## Cu2As2Se5 [C2/m]
r²SCAN+rVV10 results
avg. on-site spring constant k of Cu: 84 N/m
avg. on-site spring constant k of As: 142 N/m
avg. on-site spring constant k of Se: 104 N/m

## AgTa2F12 [P-1, #2]
r²SCAN+rVV10 results
avg. on-site spring constant k of Ag: 212 N/m
avg. on-site spring constant k of Ta: 731 N/m
avg. on-site spring constant k of F: 163 N/m

## Ta5Ge3 [I4/mcm, #140]
r²SCAN results
avg. on-site spring constant k of Ta: 214 N/m
avg. on-site spring constant k of Ge: 197 N/m

## Ta3Si [P42/n, #86]
r²SCAN results
avg. on-site spring constant k of Ta: 222 N/m
avg. on-site spring constant k of Si: 246 N/m

## CaLu2O4 [Cmcm, #63]
r²SCAN results
avg. on-site spring constant k of Ca: 124 N/m
avg. on-site spring constant k of Lu: 259 N/m
avg. on-site spring constant k of O: 161 N/m

## Ba6Ru3O14 [P3, #143]
r²SCAN results
avg. on-site spring constant k of Ba: 98 N/m
avg. on-site spring constant k of Ru: 535 N/m
avg. on-site spring constant k of O: 155 N/m

## Co4MnSe8 [F-43m, #216]
r²SCAN results
avg. on-site spring constant k of Co: 170 N/m
avg. on-site spring constant k of Mn: 153 N/m
avg. on-site spring constant k of Se: 135 N/m

## ScPtZn [Cmcm, #63]
r²SCAN results
avg. on-site spring constant k of Sc: 113 N/m
avg. on-site spring constant k of Pt: 121 N/m
avg. on-site spring constant k of Zn: 95 N/m

## Ce3(BO3)2Cl3 [P63/m, #176]
r²SCAN+U results
avg. on-site spring constant k of Ce: 158 N/m
avg. on-site spring constant k of B: 618 N/m
avg. on-site spring constant k of O: 301 N/m
avg. on-site spring constant k of Cl: 63 N/m

## CoAl2Cr3S8 [R3m]
r²SCAN results
avg. on-site spring constant k of Co: 110 N/m
avg. on-site spring constant k of Al: 157 N/m
avg. on-site spring constant k of Cr: 197 N/m
avg. on-site spring constant k of S: 160 N/m

## NbP2S8 [P-4n2, #118]
r²SCAN results
avg. on-site spring constant k of Nb: 350 N/m
avg. on-site spring constant k of P: 367 N/m
avg. on-site spring constant k of S: 173 N/m

## alpha-TiNI [Pmmn]
r²SCAN+rVV10 results
avg. on-site spring constant k of Ti: 230 N/m
avg. on-site spring constant k of N: 229 N/m
avg. on-site spring constant k of I: 79 N/m